Formula, Space group, Theory, Computed electronic band gap [eV]
K2NiF4-type K₂FeF₄, -, HSE06, 3.56
KTeF₇, Cmcm, HSE06, 5.47
LiBaI₃, P2₁/m, r2SCAN, 3.65
MgCoSe₂, R3m, r2SCAN+rVV10, 1.22
Rb3PSe4, I-43m, HSE06, 2.86
LaWMo₃N₅, P4mm, r2SCAN, 0.00
CsSr₂Br₅, I4/mcm, HSE06, 5.79
PbMg(CO3)2, R-3, HSE06, 5.82
NaCrN₂, I-42d, HSE06, 0.00
Sr₂Pb₃F₁₀, R-3m, HSE06, 5.96
RbCa₂BrCl₄, I4/mcm, r2SCAN+rVV10, 5.05
Ca3BiS3I3, R-3m, HSE06, 1.35
LuRh₂B, P6₂22, r2SCAN, 0.00
UB₂O₆, C2/c, r2SCAN+rVV10, 2.77
UCrC₂, Pnma, r2SCAN, 0.00
VOs, Pm-3m, r2SCAN, 0.00